Relaxed structures from a DFT study of Fe on Ga's site next to Li on Ga's site in GaN (P63mc)

They can include metastable forms, forms that only their symmetry keeps from distorting, and reference structures, such as a clean host or a free molecule. Many lattices were held, and may come from another functional. Learned potentials proposed many of the starting structures, and made any amorphous part.

A supercell with the defect (1 Fe, 76 Ga, 1 Li and 78 N atoms, charge -1, net moment 6 μB), relaxed in HSE06:
156
Lattice="11.1438 -2.7574 5.1846 -1.592 -8.2721 10.3692 6.3679 -5.5148 -10.3692" pbc="T T T"
N 7.96 -6.447 -8.407
Ga 6.372 -7.354 -7.778
N 6.367 -7.352 -5.821
N 9.554 -7.354 -5.823
N 12.73 -7.354 -5.823
N 4.773 -4.597 -5.818
Ga 6.378 -9.192 -5.187
Ga 9.548 -9.193 -5.177
Ga 4.778 -6.433 -5.183
Ga 7.962 -6.432 -5.191
Ga 11.141 -6.434 -5.184
N 6.381 -9.18 -3.234
N 9.563 -9.169 -3.227
N 12.738 -9.189 -3.229
N 15.918 -9.194 -3.226
N 4.783 -6.436 -3.228
N 7.966 -6.427 -3.233
N 11.149 -6.427 -3.232
N 3.195 -3.689 -3.228
N 6.372 -3.675 -3.234
Ga 7.971 -10.139 -2.597
Ga 11.14 -10.112 -2.597
Ga 14.328 -10.11 -2.592
Ga 4.796 -10.049 -2.568
Ga 12.735 -7.35 -2.589
Ga 15.919 -7.352 -2.589
Ga 6.38 -7.348 -2.592
Ga 9.558 -7.346 -2.591
Ga 4.78 -4.593 -2.594
Ga 7.962 -4.591 -2.596
N 4.781 -10.074 -0.64
N 7.967 -10.101 -0.634
N 11.148 -10.109 -0.638
N 14.329 -10.109 -0.637
N 3.182 -7.346 -0.64
N 6.375 -7.345 -0.638
N 9.556 -7.348 -0.636
N 12.737 -7.349 -0.636
N 4.78 -4.597 -0.638
N 7.961 -4.592 -0.64
N 11.142 -4.594 -0.649
N 3.185 -1.842 -0.638
N 6.361 -12.862 -0.544
Fe 4.795 -11.959 -0.016
Ga 7.942 -11.955 -0.015
Ga 11.141 -11.95 -0.005
Ga 14.332 -11.948 -0.004
Ga 3.185 -9.186 0.002
Ga 6.382 -9.187 0.003
Ga 9.552 -9.19 -0.002
Ga 12.735 -9.188 -0.002
Ga 4.779 -6.433 -0.001
Ga 7.965 -6.431 0
Ga 11.146 -6.425 0.007
Ga 14.329 -6.426 0.007
Ga 3.185 -3.671 -0.006
Ga 6.368 -3.675 -0.001
Ga 9.558 -3.68 -0.004
Ga 1.588 -0.899 -0.015
N 1.593 -6.433 1.948
N 9.546 -3.692 1.95
N 9.55 -14.707 1.951
N 4.767 -11.945 1.98
N 7.971 -11.945 1.964
N 11.15 -11.95 1.953
N 14.325 -11.938 1.951
N 3.183 -9.188 1.951
N 6.368 -9.191 1.958
N 9.551 -9.196 1.955
N 12.735 -9.19 1.953
N 11.13 -6.45 1.957
N 4.776 -6.435 1.952
N 7.956 -6.44 1.955
N 3.187 -3.681 1.951
N 6.367 -3.68 1.955
Ga 6.369 -12.87 2.569
Ga 9.552 -12.867 2.588
Ga 12.738 -12.868 2.591
Ga 4.773 -10.111 2.595
Ga 7.96 -10.115 2.591
Ga 11.144 -10.11 2.588
Ga 14.328 -10.097 2.593
Ga 3.183 -7.352 2.595
Ga 6.365 -7.356 2.594
Ga 9.551 -7.359 2.593
Ga 12.736 -7.343 2.586
Ga 1.594 -4.596 2.592
Ga 4.773 -4.598 2.594
Ga 7.959 -4.606 2.594
Ga 11.173 -4.587 2.586
Ga 3.18 -1.841 2.59
Ga 6.355 -1.842 2.592
N 14.299 -15.646 4.546
N 6.371 -12.869 4.54
N 9.557 -12.869 4.545
N 12.739 -12.869 4.544
N 1.597 -10.109 4.538
N 7.96 -10.109 4.549
N 11.145 -10.111 4.544
N 3.186 -7.354 4.538
N 6.366 -7.354 4.547
N 9.55 -7.357 4.549
N 12.736 -7.352 4.543
N 1.593 -4.591 4.536
N 4.775 -4.597 4.548
N 7.954 -4.603 4.548
N 11.139 -4.602 4.549
N 4.776 -10.107 4.55
Ga 12.731 -14.708 5.188
Ga 7.959 -11.952 5.175
Ga 4.778 -11.949 5.176
Ga 11.146 -11.949 5.182
Ga 3.179 -9.187 5.19
Ga 6.365 -9.192 5.184
Ga 9.553 -9.194 5.184
Ga 12.735 -9.186 5.182
Ga 1.597 -6.431 5.228
Ga 4.769 -6.438 5.192
Ga 7.957 -6.439 5.185
Ga 11.145 -6.43 5.178
Ga 6.366 -3.679 5.186
Ga 9.554 -3.689 5.188
N 12.733 -14.706 7.139
N 7.963 -11.949 7.131
N 11.148 -11.947 7.132
N 3.184 -9.19 7.14
N 6.368 -9.192 7.139
N 9.555 -9.193 7.139
N 1.648 -6.389 7.117
N 4.794 -6.435 7.142
N 7.964 -6.434 7.139
N 11.146 -6.435 7.133
Ga 9.557 -12.863 7.777
Ga 12.737 -12.867 7.78
Ga 1.563 -10.093 7.765
Ga 4.766 -10.105 7.773
Ga 7.958 -10.114 7.764
Ga 11.152 -10.113 7.779
Li 0.16 -7.445 7.84
Ga 6.369 -7.353 7.777
Ga 3.155 -7.335 7.766
Ga 9.557 -7.349 7.765
N 4.776 -10.11 9.73
N 7.957 -10.114 9.719
N 11.152 -10.112 9.727
N 6.374 -7.354 9.733
N 3.191 -7.35 9.732
N 9.556 -7.346 9.719
Ga 9.566 -9.198 10.308
Ga 11.146 -11.951 10.412
Ga 3.175 -9.186 10.359
Ga 6.368 -9.194 10.363
N 9.344 -9.071 12.243
N 11.133 -12.018 12.302
N 6.358 -9.193 12.32
Ga 7.916 -10.156 12.986

A supercell with the defect (1 Fe, 76 Ga, 1 Li and 78 N atoms, charge -1, net moment 4 μB), relaxed in HSE06:
156
Lattice="11.1438 -2.7574 5.1846 -1.592 -8.2721 10.3692 6.3679 -5.5148 -10.3692" pbc="T T T"
N 7.955 -6.514 -8.445
Ga 6.399 -7.339 -7.784
N 6.362 -7.358 -5.821
N 9.551 -7.354 -5.825
N 12.737 -7.354 -5.822
N 4.769 -4.596 -5.823
Ga 6.369 -9.185 -5.19
Ga 9.551 -9.181 -5.192
Ga 4.783 -6.437 -5.186
Ga 7.955 -6.398 -5.212
Ga 11.134 -6.428 -5.196
N 6.368 -9.194 -3.232
N 9.554 -9.194 -3.235
N 12.733 -9.195 -3.228
N 15.912 -9.199 -3.228
N 4.775 -6.434 -3.229
N 7.956 -6.444 -3.226
N 11.136 -6.434 -3.234
N 3.18 -3.677 -3.233
N 6.352 -3.669 -3.221
Ga 4.784 -10.116 -2.595
Ga 7.962 -10.11 -2.595
Ga 11.139 -10.113 -2.591
Ga 14.325 -10.118 -2.589
Ga 6.371 -7.353 -2.595
Ga 9.543 -7.353 -2.598
Ga 12.717 -7.356 -2.593
Ga 15.878 -7.379 -2.578
Ga 4.774 -4.593 -2.591
Ga 7.956 -4.596 -2.619
N 6.375 -12.87 -0.659
N 7.962 -10.104 -0.651
N 3.19 -1.839 -0.652
N 4.784 -10.111 -0.63
N 11.143 -10.112 -0.637
N 14.325 -10.112 -0.634
N 3.185 -7.353 -0.637
N 6.367 -7.352 -0.637
N 9.553 -7.353 -0.64
N 12.733 -7.355 -0.638
N 4.774 -4.597 -0.636
N 7.959 -4.594 -0.647
N 11.144 -4.596 -0.641
Fe 4.806 -11.966 0.009
Ga 11.139 -11.953 0.008
Ga 14.328 -11.951 0.003
Ga 7.971 -11.943 0.04
Ga 3.184 -9.19 0.004
Ga 6.383 -9.189 0.004
Ga 9.549 -9.192 0.007
Ga 12.733 -9.193 0.003
Ga 4.778 -6.433 0.001
Ga 7.962 -6.43 -0.007
Ga 11.141 -6.434 -0.001
Ga 14.326 -6.434 0
Ga 3.185 -3.669 0.007
Ga 6.369 -3.676 -0.005
Ga 9.549 -3.678 -0.009
Ga 1.594 -0.929 0.04
N 8.029 -11.904 1.924
N 4.598 -11.847 1.853
N 9.554 -3.675 1.95
N 9.557 -14.707 1.953
N 11.167 -11.952 1.958
N 14.337 -11.952 1.961
N 3.173 -9.172 1.955
N 6.373 -9.184 1.955
N 9.561 -9.17 1.957
N 12.738 -9.191 1.957
N 1.588 -6.429 1.952
N 4.782 -6.436 1.956
N 7.964 -6.428 1.951
N 11.148 -6.428 1.951
N 3.197 -3.691 1.956
N 6.373 -3.676 1.953
Li 6.503 -12.945 2.613
Ga 9.525 -12.851 2.579
Ga 12.74 -12.868 2.596
Ga 4.778 -10.062 2.605
Ga 7.967 -10.144 2.585
Ga 11.137 -10.113 2.587
Ga 14.329 -10.11 2.592
Ga 6.377 -7.35 2.592
Ga 12.734 -7.351 2.593
Ga 3.18 -7.335 2.592
Ga 9.556 -7.348 2.593
Ga 1.59 -4.582 2.585
Ga 4.779 -4.594 2.591
Ga 7.962 -4.592 2.591
Ga 11.147 -4.593 2.591
Ga 3.156 -1.82 2.578
Ga 6.361 -1.834 2.59
N 9.554 -12.866 4.546
N 1.592 -10.111 4.543
N 4.773 -10.106 4.544
N 7.963 -10.104 4.548
N 11.145 -10.109 4.546
N 6.368 -7.352 4.547
N 12.736 -7.35 4.547
N 3.184 -7.35 4.544
N 9.553 -7.35 4.548
N 1.592 -4.594 4.542
N 4.778 -4.596 4.547
N 7.959 -4.596 4.547
N 11.14 -4.597 4.534
N 14.332 -15.632 4.555
N 6.354 -12.86 4.603
N 12.741 -12.869 4.552
Ga 12.733 -14.706 5.188
Ga 4.802 -11.964 5.174
Ga 7.926 -11.963 5.156
Ga 11.135 -11.95 5.179
Ga 3.184 -9.191 5.183
Ga 6.374 -9.196 5.181
Ga 9.547 -9.193 5.181
Ga 12.733 -9.188 5.183
Ga 1.592 -6.428 5.178
Ga 4.777 -6.432 5.184
Ga 7.961 -6.436 5.185
Ga 11.144 -6.428 5.191
Ga 6.368 -3.676 5.185
Ga 9.558 -3.689 5.19
N 12.714 -14.706 7.14
N 7.964 -11.945 7.142
N 11.144 -11.948 7.137
N 3.183 -9.189 7.132
N 6.364 -9.192 7.139
N 9.547 -9.194 7.139
N 1.595 -6.432 7.129
N 4.776 -6.435 7.137
N 7.954 -6.438 7.14
N 11.127 -6.448 7.141
Ga 9.545 -12.865 7.768
Ga 12.732 -12.866 7.775
Ga 1.593 -10.11 7.776
Ga 4.771 -10.111 7.778
Ga 7.957 -10.117 7.772
Ga 11.141 -10.108 7.771
Ga 0.01 -7.357 7.768
Ga 3.183 -7.353 7.776
Ga 6.364 -7.357 7.778
Ga 9.549 -7.357 7.777
N 4.777 -10.108 9.734
N 7.959 -10.109 9.731
N 11.144 -10.11 9.727
N 3.189 -7.356 9.718
N 6.369 -7.354 9.734
N 9.55 -7.355 9.733
Ga 11.143 -11.949 10.363
Ga 3.18 -9.188 10.373
Ga 6.368 -9.192 10.372
Ga 9.552 -9.192 10.365
N 11.146 -11.949 12.313
N 6.375 -9.194 12.33
N 9.556 -9.194 12.32
Ga 7.966 -10.113 12.959
